Computed values

At the r²SCAN+rVV10 level, PtSb₂Sr (space group P2₁/m, #11) shows a real relative permittivity (n² − k²) at 633 nm of 0.45 and an imaginary part of the dielectric constant at a wavelength of 633 nm of 12.
According to DFT-r2SCAN, GaGeIr₂La (space group P4/nmm, #129) has a real relative permittivity (n² − k²) at 633 nm of 4.5 and an imaginary part of the dielectric constant at a wavelength of 633 nm of 15.
At the DFT-r2SCAN level, Au₂SnSr₂ (space group C2/c, #15) shows a real relative permittivity (n² − k²) at 633 nm of -6.2 and an imaginary part of the dielectric constant at a wavelength of 633 nm of 13.
At the r²SCAN+rVV10 level, RbV3Sb5 (space group P6/mmm) shows a real relative permittivity (n² − k²) at 633 nm of 8.2 and an imaginary part of the dielectric constant at a wavelength of 633 nm of 12.
At the DFT-r2SCAN level, Ba2In2Ge2As (space group C2/m) shows a real relative permittivity (n² − k²) at 633 nm of 8.3 and an imaginary part of the dielectric constant at a wavelength of 633 nm of 19.
According to DFT-r2SCAN, Pt₃Sr₇ (space group Pnma, #62) has a real relative permittivity (n² − k²) at 633 nm of -5.7 and an imaginary part of the dielectric constant at a wavelength of 633 nm of 11.
According to DFT-r2SCAN, La₃Pd₄Si₄ (space group Immm, #71) has a real relative permittivity (n² − k²) at 633 nm of -0.84 and an imaginary part of the dielectric constant at a wavelength of 633 nm of 8.3.
According to DFT-r2SCAN, Ge₄Ni₆Y (space group P6̄m2, #187) has a real relative permittivity (n² − k²) at 633 nm of 0.21 and an imaginary part of the dielectric constant at a wavelength of 633 nm of 20.
At the DFT-r2SCAN level, Hf₃N₈NbSc₃ (space group R3̄m, #166) shows a real relative permittivity (n² − k²) at 633 nm of 2.5 and an imaginary part of the dielectric constant at a wavelength of 633 nm of 0.71.
At the DFT-r2SCAN level, BaCaSi (space group P6̄2m, #189) shows a real relative permittivity (n² − k²) at 633 nm of 8.9 and an imaginary part of the dielectric constant at a wavelength of 633 nm of 18.
According to DFT-r2SCAN, PtRuZr₆ (space group I4/mmm, #139) has a real relative permittivity (n² − k²) at 633 nm of -7.3 and an imaginary part of the dielectric constant at a wavelength of 633 nm of 27.
According to DFT-r2SCAN, FeNiRh2 (space group P4/mmm) has a real relative permittivity (n² − k²) at 633 nm of -12 and an imaginary part of the dielectric constant at a wavelength of 633 nm of 36.